Simulation summary

hydroxylated (-111) surface of monoclinic HfO$_{2}$ with 2.3 terminal and 2.3 bridging OH groups per nm², C atom (in C16H41HfN4; bonded to 2 H, N and C; C-N 1.48 Å, C-C 1.52 Å; one of 3 alike) of reacted Hf(NEt2)4 (turned into C16H41HfN4 (with H from the slab, on O)), adsorbed at an areal density of 0.57/nm² / r2SCAN+rVV10 (remark: other products may be lower) / shortest C–H bond length 1.09 angstrom / max. C-H bond distance 1.11 angstrom / height z (z = 0 at the top heavy atom of the adsorbate-free surface) 1.3 angstrom
α-Al$_{2}$O$_{3}$ (R-3c), magnesium substituting for aluminum ($\mathrm{Mg_{Al}}$), charge -1, C3 symmetry, atom: the defect's Mg, with 6 O as neighbours / PBEsol at r2SCAN's lattice / Einstein wavenumber ν̃_E in the stiffest direction with the remaining atoms held fixed 447 cm-1
clean Cu(100), ordered monolayer of the carboxylic acid C13H23F3O2 (R-COOH → RCOO* + ½ H2, R = 12,12,12-trifluorododecyl), coverage 3.16 molecules nm⁻², 1 per surface cell / rev-vdW-DF2 (remark: this kind of calculation missed its lab check; such tilts were far too large) / tail-group tilt (from surface normal) 55 deg
interstitially incorporated Ir in amorphous Nb$_{2}$O$_{5}$, +3 charge state, Fermi level at the middle of the gap, averaged over supercells using the most stable site in each / HSE06 on r2SCAN geometries (remark: not checked against measurements; a learned potential made the glass; the glass settled further in some cells) / E$_{sol}$ vs. isolated Ir atom -6.72 eV
cuprite (Cu$_{2}$O), hydrogen-chlorine pair ($\mathrm{H_{i}}$–$\mathrm{Cl_{O}}$), charge -2, C1 symmetry, local vibrational mode: the highest of 3, mainly a stretch of Cu-H / PBEsol at r2SCAN's lattice (remark: the structure may be metastable in r2SCAN) / ν$_{harm}$ 1575 cm-1
rupture of the Si–N linkage upon OH⁻ attack on Si(NH$_{2}$)$_{2}$F–NHSiH$_{3}$ (a molecular model of silicon nitride) in aqueous media, 6 additional explicit water molecules, 1 M etchant, associative pathway, not the lowest path found / ωB97M-V/C-PCM//B3LYP-D4 (remark: this method missed its lab check; ωB97M-V's Si-N barriers are far below those from measured etch rates) / free energy of activation ΔG$_{act}$ (25 °C, max. rise from reactants or any prior minimum) 56.1 kJ/mol
a bilayer of GaSe-type GaInS2 (S-Ga-In-S from the bottom) on ZrS2 sliding from AbC AbbA to AbC BccB stacking, sites lettered from the bottom, anions in capitals, strained to a common lattice / DFT-LDA (remark: not checked against measurements; the LDA lacks long-range dispersion) / interlayer binding energy (in AbC AbbA stacking) 11.28 meV/Å²
the reaction RuF5* + AlH2* → RuF4* + AlH2F* on Al/Ru-terminated RuAl(110) / rev-vdW-DF2 (remark: this method puts whole depositions too far uphill) / reaction energy with each species adsorbed separately -2.55 eV
Rh(CH$_{2}$CHCH$_{2}$)$_{3}$(a) → Rh(CH$_{2}$CHCH$_{2}$)$_{2}$(a) + CH$_{2}$CHCH$_{2}$(a) on Rh(211) precovered with 7.9 × 10¹⁴ NH/cm², A = 1.78 nm² / r2SCAN+rVV10//rev-vdW-DF2 (remark: the same calculation in rev-vdW-DF2 missed its lab check on clean surfaces' barriers; the slab's lower magnetic state isn't used) / TS energy vs. gas-phase reactant -2.11 eV
α-cristobalite SiO$_{2}$(101) slab terminated by 4.9 single Si–OH groups per nm² of surface, etch step (*O)3SiF + H2O(g) → (*O)2SiF(OH) + *OH (H2O breaking the Si-O back bond; biaxially strained by +4%), in-plane cell area of 1.76 nm² / HSE06-D3(BJ)//r2SCAN+rVV10 with a ωB97M-V cluster correction (remark: not checked against measurements; the reference surface relaxed to a lower form) / energy change on adsorption of the intact reactant (negative if bound) -0.68 eV / E(product) − E(separated reactants) 0.11 eV
Al1 Mo3 (Pm-3n), copper substituting for aluminum ($\mathrm{Cu_{Al}}$) / RPBE on r2SCAN geometries (remark: not checked against measurements) / solution energy of Cu relative to bulk Cu and bulk Al 1.36 eV
Sc in place of one Mo atom 2.3 Å below the stepped Mo(321) surface / r2SCAN+rVV10 on rescaled rev-vdW-DF2 geometries (remark: the same calculation in rev-vdW-DF2 missed its lab check on pure metals) / substitutional energy of Sc at the Mo site (μ_Sc and μ_Mo from the pure solids) -0.07 eV / segregation energy relative to the equivalent site 4.0 Å below the surface (negative if this site is favored) 0.00 eV
transition state in the aqueous oxidation of the Si-Si bond of SiH2F-SiH3 (a cluster model of silicon) by H2O2 with HF, 3 further explicit waters, etchant at 1 mol/L, its parts already together, one-step oxidation; at this point: 3 Si-O bonds form, Si-Si breaks, O-O breaks and 4 H transfers / ωB97M-V/SMD//B3LYP-D4 / WBI of the Si–Si bond to the leaving group 0.77 / partial charge on the central Si from IAO population analysis 1.02 e / intrinsic atomic orbital (IAO) charge of the departing silicon 0.34 e
hydroxylated monoclinic ZrO2(001), with 7.5 bridging OH per nm², reaction O-Ti(NMe2)3* + H2O → O-Ti(NMe2)2(OH)* + HNMe2 (co-reactant's ligand exchange; following O-H* + Ti(NMe2)4 → O-Ti(NMe2)3* + HNMe2; the grafted Ti is bonded to two O and one OH of the surface), 1.07 nm² cell / r2SCAN+rVV10 / length of the newly formed Ti–O bond in the product 1.84 angstrom
fifth intermediate in the aqueous cleavage of the Si-N bond of Si(NH2)2(OH)-NH2 (a cluster model of silicon nitride) by F⁻, 3 further explicit waters, etchant at 1 mol/L, associative path; at this point: adduct / B3LYP-D4/C-PCM / internuclear distance of the scissile Si–N bond to the leaving group 2.145 angstrom / Si–F distance to the incoming group 1.731 angstrom / angle between the newly formed bond and the leaving-group bond 173 deg
surface reaction MoF$_{6}$_ad → MoF$_{5}$_ad + F_ad on Si-terminated Mo$_{3}$Si(110) in the presence of 14.8 coadsorbed H per nm², A = 1.35 nm² / harmonic transition-state theory on RPBE//rev-vdW-DF2 (remark: may be too fast, as any rise to the separated fragments isn't counted) / base-10 logarithm of the forward reaction rate constant in s⁻¹ at 200 °C 10.4 / base-10 logarithm of the forward reaction rate constant in s⁻¹ at 300 °C 10.8 / base-10 logarithm of the forward reaction rate constant in s⁻¹ at 400 °C 11.0